First-principles data

| Formula | Space group | Case | Method | Remark | Result | measured |
|---|---|---|---|---|---|---|
| Nb<sub>3</sub>W<sub>5</sub> | I-4m2, No. 119 | - | GGA-PBEsol | - | atomic volume 16.2 Å3/atom | - |
| lithium aluminum ditelluride | P-3m1, No. 164 | - | PET-OMAD-S (machine-learned potential) | - | E<sub>f</sub> -0.64 eV/atom | - |
| MnAu | P4/mmm | - | r²SCAN | - | DOS near E<sub>F</sub> (about ±0.4 eV) 0.427 states/eV per atom; highest Γ-point phonon frequency of the simulation cell 178.2 cm⁻¹; maximum local spin moment 4.319 μB | ordered moment 4.2 μB (body-centred tetragonal, c/a < 1, for Mn) |
| AlClIBr | P1, No. 1 | - | HSE06+D3(BJ) | - | highest Γ-point phonon frequency of the simulation cell 390.9 cm⁻¹; mixing energy relative to AlClBr<sub>2</sub> and AlClI<sub>2</sub> in the P1 structure 7.764 meV/atom | - |
| BiPS2I2 | Pm | on the lattice of BiPSe2I2 | r²SCAN+D3(BJ) | without LO-TO splitting | highest optical phonon frequency at Γ 444 cm⁻¹ | - |
| SrCaNI | P63mc | - | PET-MAD-S 1.6 (machine-learned potential) | - | wavenumber of the lowest-lying optical phonon at the Brillouin zone centre (negative if imaginary) 49.41 cm⁻¹ | - |
| LaYCo | Immm, No. 71 | under uniaxial strain of +1.6% in the [100] direction | HSE12 | without LO-TO splitting | highest optical phonon frequency at Γ 182 cm⁻¹ | - |
| ScZrRuRh | P4mm | - | r²SCAN+rVV10 | doubtful | DOS near E<sub>F</sub> (about ±0.2 eV) 0.332 states/eV per atom; average Fermi velocity 3.329 10⁵ m/s; Drude plasma frequency for light polarized along c 2.999 eV | - |
| Lu<sub>2</sub>ZnSb | Amm2, No. 38 | - | HSE | doubtful: it includes the strain energy of another functional's geometry | E<sub>f</sub> -0.73 eV/atom | - |
| ZrGaAl2 | I4/mmm | at 15 GPa | r²SCAN | - | atomic volume 15.7 Å3/atom | - |
| AgZr3 | I4/mmm | - | r²SCAN | doubtful | ħω_p (directional average) 3.766 eV; ω<sub>p</sub> (basal plane) 3.892 eV; Drude plasma frequency for light polarized along c 3.502 eV | - |
| In<sub>2</sub>Sn<sub>2</sub>IBr<sub>5</sub> | Cm, No. 8 | - | GGA-PBEsol | - | arithmetic mean of the Voigt and Reuss shear moduli 5.46 GPa; E<sub>Hill</sub> 14.15 GPa; highest Γ-point phonon frequency of the simulation cell 158.8 cm⁻¹; mixing energy relative to InSnI<sub>3</sub> and InSnBr<sub>3</sub> in the C2/m structure 1.844 meV/atom; ν (Hill average) 0.296; v<sub>L</sub> (polycrystal) 1.998 km s⁻¹ | - |
| Ta2O5 | Cmmm | +1% biaxial strain in the (001) plane | B3PW91 | - | theoretical band gap 3.84 eV | unstrained Ta2O5 (phase not stated): band gap 3.9 eV |
| antiperovskite Ni<sub>3</sub>ZnC | - | - | DFT-LDA | - | DOS near E<sub>F</sub> (about ±0.2 eV) 0.932 states/eV per atom | - |
| TaSnS<sub>3</sub>Se | P3m1, No. 156 | - | DFT-LDA | - | DOS near E<sub>F</sub> (about ±0.2 eV) 0.499 states/eV per atom | - |
| PbTi2SnO6 | R3m | - | HSE | - | hole eff. mass (directional harmonic avg.) 0.670 m_e | - |
| InAl<sub>5</sub>N<sub>4</sub>As<sub>2</sub> | R3, No. 146 | +2.4% equibiaxial strain in (0001), other strain components zero | evGW@r²SCAN | - | theoretical band gap 2.13 eV | - |
| Ti<sub>2</sub>TaBi | P4/mmm, No. 123 | - | HSE | - | DOS near E<sub>F</sub> (about ±0.2 eV) 0.565 states/eV per atom; average Fermi velocity 4.674 10⁵ m/s | - |
| NaMg2AlS4 | I-42m | - | GGA-PBEsol | - | stiffness matrix element C33 40.36 GPa; stiffness matrix element C44 26.44 GPa; ν (Hill average) 0.362; v<sub>L</sub> (polycrystal) 5.516 km s⁻¹; v<sub>t</sub> (polycrystal) 2.568 km s⁻¹; θ<sub>D</sub> from elastic constants 305.2 K | - |
| Pd<sub>6</sub>GeSi<sub>2</sub> | P-6, No. 174 | - | AM05 | - | DOS near E<sub>F</sub> (about ±0.2 eV) 0.208 states/eV per atom | - |
| AcAs$_4$K$_2$LaLi$_4$ | C2/m | - | r²SCAN | - | theoretical band gap 1.32 eV | - |
| Cd<sub>7</sub>S<sub>5</sub>Te<sub>2</sub> | R3m, No. 160 | - | Stillinger-Weber (force field) | - | arithmetic mean of the Voigt and Reuss shear moduli 31.70 GPa; E<sub>Hill</sub> 79.76 GPa; stiffness matrix element C11 97.85 GPa; stiffness matrix element C12 33.62 GPa; stiffness matrix element C13 31.46 GPa; stiffness matrix element C33 105.6 GPa | - |
| Ge4SnSe3Te2 | R3m | - | TM | - | CBM effective mass 0.29 m_e | - |
| Ga3B4As7 | R3m | - | PET-OMat-S (machine-learned potential) | without LO-TO splitting | highest optical phonon frequency at Γ 650 cm⁻¹ | - |